Crystal, System, Method, Remark, Adiabatic electron affinity (EA_a) [eV]
gaseous VI4, name: vanadium tetraiodide, ωB97M-V//ωB97X-D3(BJ), "not checked against measurements; unsure, as CCSD(T) disagrees", 4.50